Computed values

[r2SCAN] a-InGaZnO (In:Ga:Zn = 4:1:1) with one O atom replaced by Cl, charge -1, as a chloride ion, with two electrons trapped near it, with Cl bonded to In at 2.55 Å, In at 2.69 Å, In at 2.79 Å, In at 2.80 Å (remark: a learned potential made the glass; in a larger cell the conduction band may take its electrons): highest harmonic LVM wavenumber of the defect in a rigid host = 254 cm^-1, AIM charge q(Cl) of that atom = -0.68 e
[r2SCAN] interstitial Cl in amorphous In2O3, charge -1, as a chloride ion, with Cl bonded to In at 2.67 Å, In at 2.72 Å, In at 2.89 Å, In at 2.96 Å (remark: a learned potential made the glass): highest harmonic LVM wavenumber of the defect in a rigid host = 257 cm^-1, AIM charge q(Cl) of that atom = -0.70 e
[r2SCAN] a-InGaZnO (In:Ga:Zn = 5:1:3) with one O atom replaced by F, charge -1, as a fluoride ion, with two electrons trapped near it, with F bonded to Zn at 2.20 Å, In at 2.21 Å, In at 2.51 Å (remark: a learned potential made the glass; in a larger cell the conduction band may take its electrons): highest harmonic LVM wavenumber of the defect in a rigid host = 304 cm^-1, AIM charge q(F) of that atom = -0.81 e
[r2SCAN] O-site N dopant in a-InGaZnO4 (3 K/ps quench), charge -1, as a nitride ion, with N bonded to Ga at 1.82 Å, Zn at 1.87 Å, In at 2.02 Å (remark: a learned potential made the glass; in a larger cell the conduction band may take its electrons): highest harmonic LVM wavenumber of the defect in a rigid host = 751 cm^-1, AIM charge q(N) of that atom = -1.51 e
[r2SCAN] F on O's site in amorphous In-Ga oxide (In:Ga = 2:1), charge -1, as a fluoride ion, with two electrons trapped near it, with F bonded to Ga at 1.88 Å, In at 2.22 Å, In at 2.64 Å (remark: a learned potential made the glass): highest harmonic LVM wavenumber of the defect in a rigid host = 434 cm^-1, AIM charge q(F) of that atom = -0.80 e
[r2SCAN] F on O's site in amorphous In-Ga oxide (In:Ga = 1:1), charge -1, as a fluoride ion, with two electrons trapped near it, with F bonded to Ga at 1.88 Å, In at 2.13 Å (remark: a learned potential made the glass): highest harmonic LVM wavenumber of the defect in a rigid host = 458 cm^-1, AIM charge q(F) of that atom = -0.79 e
[r2SCAN] fluorine interstitial (F_i) in amorphous Ga-Zn oxide with Ga:Zn = 5:1, net charge -1, twofold-coordinated fluoride, Ga–F = 1.96 Å, Zn–F = 2.04 Å (remark: a learned potential made the glass): highest harmonic LVM wavenumber of the defect in a rigid host = 395 cm^-1, AIM charge q(F) of that atom = -0.80 e
[r2SCAN] a-In-Ga-Zn-O (In:Ga:Zn = 2:1:3) containing an F_i defect, charge state -1, fluoride ion, F–Zn bond lengths 2.00 and 2.23 Å (remark: a learned potential made the glass): highest harmonic LVM wavenumber of the defect in a rigid host = 331 cm^-1, AIM charge q(F) of that atom = -0.81 e
[r2SCAN] chlorine substituting for oxygen in amorphous indium gallium oxide with In:Ga = 3:1, charge +1, as a chloride ion, with Cl bonded to Ga at 2.33 Å, In at 2.66 Å, In at 2.67 Å (remark: a learned potential made the glass): highest harmonic LVM wavenumber of the defect in a rigid host = 272 cm^-1, AIM charge q(Cl) of that atom = -0.68 e
[r2SCAN] a-InGaZnO (In:Ga:Zn = 1:2:1) with one O atom replaced by N, charge -1, as a nitride ion, with N bonded to Ga at 1.89 Å, Zn at 1.97 Å, Zn at 2.04 Å, In at 2.17 Å (remark: a learned potential made the glass): highest harmonic LVM wavenumber of the defect in a rigid host = 720 cm^-1, AIM charge q(N) of that atom = -1.59 e
[r2SCAN] one added water molecule (whole or as two hydroxyls) in amorphous In-Zn oxide (In:Zn = 2:1), charge 0, as two hydroxyls, with O bonded to Zn at 2.05 Å, In at 2.16 Å, In at 2.22 Å, and O bonded to Zn at 1.93 Å, In at 2.12 Å (remark: a learned potential made the glass): highest harmonic LVM wavenumber of the defect in a rigid host = 3305 cm^-1, mean Bader atomic charge Q_B of the specified O atoms = -1.28 e
[r2SCAN] oxygen interstitial (O_i) in amorphous In-Zn oxide with In:Zn = 1:1, charge -2, as an oxide ion, with O bonded to Zn at 1.94 Å, In at 2.18 Å, In at 2.39 Å, In at 2.47 Å (remark: a learned potential made the glass): highest harmonic LVM wavenumber of the defect in a rigid host = 495 cm^-1, AIM charge q(O) of that atom = -1.30 e
[r2SCAN] a-InGaZnO (In:Ga:Zn = 1:1:2) with one O atom replaced by Cl, charge +1, as a chloride ion, with Cl bonded to Zn at 2.35 Å, Zn at 2.54 Å, In at 2.96 Å (remark: a learned potential made the glass): highest harmonic LVM wavenumber of the defect in a rigid host = 222 cm^-1, AIM charge q(Cl) of that atom = -0.67 e
[r2SCAN] a-InGaZnO (In:Ga:Zn = 2:3:1) with one O atom replaced by N, charge -1, as a nitride ion, with N bonded to Ga at 1.87 Å, Ga at 1.94 Å, In at 2.13 Å, In at 2.14 Å (remark: a learned potential made the glass): highest harmonic LVM wavenumber of the defect in a rigid host = 728 cm^-1, AIM charge q(N) of that atom = -1.56 e
[r2SCAN] chlorine interstitial (Cl_i) in amorphous Ga-Zn oxide with Ga:Zn = 1:5, charge -1, as a chloride ion, with Cl bonded to Zn at 2.33 Å, Zn at 2.59 Å (remark: a learned potential made the glass): highest harmonic LVM wavenumber of the defect in a rigid host = 255 cm^-1, AIM charge q(Cl) of that atom = -0.68 e
[r2SCAN] chlorine interstitial (Cl_i) in amorphous In-Ga oxide with In:Ga = 1:5, charge -1, as a chloride ion, with Cl bonded to Ga at 2.33 Å, Ga at 2.67 Å (remark: a learned potential made the glass): highest harmonic LVM wavenumber of the defect in a rigid host = 287 cm^-1, AIM charge q(Cl) of that atom = -0.70 e
[r2SCAN] a-InGaZnO (In:Ga:Zn = 1:3:2) with one O atom replaced by F, charge -1, as a fluoride ion, with two electrons trapped near it, with F bonded to Ga at 1.89 Å, In at 2.20 Å, In at 2.57 Å (remark: a learned potential made the glass; the ion has left its site, so it's more like an interstitial near a neutral vacancy): highest harmonic LVM wavenumber of the defect in a rigid host = 479 cm^-1, AIM charge q(F) of that atom = -0.80 e
[r2SCAN] a-InGaZnO (In:Ga:Zn = 2:1:2) with one O atom replaced by Cl, charge -1, as a chloride ion, with two electrons trapped near it, with Cl bonded to Ga at 2.20 Å, In at 2.68 Å, Zn at 2.77 Å (remark: a learned potential made the glass; in a larger cell the conduction band may take its electrons): highest harmonic LVM wavenumber of the defect in a rigid host = 329 cm^-1, AIM charge q(Cl) of that atom = -0.63 e
[r2SCAN] a-In-Ga-Zn-O (In:Ga:Zn = 3:1:1) containing an F_i defect, total charge -1, fluoride configuration, first shell of F: 3 In at 2.15, 2.27 and 2.38 Å (remark: a learned potential made the glass): highest harmonic LVM wavenumber of the defect in a rigid host = 403 cm^-1, AIM charge q(F) of that atom = -0.80 e
[r2SCAN] a-InGaZnO (In:Ga:Zn = 4:2:3) with one O atom replaced by Cl, charge +1, as a chloride ion, with Cl bonded to In at 2.48 Å, In at 2.67 Å, In at 2.75 Å (remark: a learned potential made the glass): highest harmonic LVM wavenumber of the defect in a rigid host = 281 cm^-1, AIM charge q(Cl) of that atom = -0.66 e
[r2SCAN] fluorine substituting for oxygen in amorphous gallium zinc oxide with Ga:Zn = 1:1, charge -1, as a fluoride ion, with two electrons trapped near it, with F bonded to Zn at 2.08 Å, Zn at 2.15 Å, Zn at 2.20 Å (remark: a learned potential made the glass; the ion has left its site, so it's more like an interstitial near a neutral vacancy): highest harmonic LVM wavenumber of the defect in a rigid host = 316 cm^-1, AIM charge q(F) of that atom = -0.81 e
[r2SCAN] a-InGaZnO (In:Ga:Zn = 1:1:4) with one O atom replaced by Cl, charge -1, as a chloride ion, with two electrons trapped near it, with Cl bonded to Zn at 2.28 Å, Zn at 2.37 Å (remark: a learned potential made the glass): highest harmonic LVM wavenumber of the defect in a rigid host = 256 cm^-1, AIM charge q(Cl) of that atom = -0.67 e
[r2SCAN] fluorine interstitial (F_i) in amorphous In-Zn oxide with In:Zn = 1:5, charge state -1, fluoride ion, bond lengths F–Zn 2.10 Å, F–In 2.21 and 2.28 Å (remark: a learned potential made the glass): highest harmonic LVM wavenumber of the defect in a rigid host = 356 cm^-1, AIM charge q(F) of that atom = -0.80 e
[r2SCAN] fluorine interstitial (F_i) in amorphous Ga-Zn oxide with Ga:Zn = 2:1, charge state -1, fluoride ion, F–Ga bond lengths 1.84 and 2.22 Å (remark: a learned potential made the glass): highest harmonic LVM wavenumber of the defect in a rigid host = 500 cm^-1, AIM charge q(F) of that atom = -0.80 e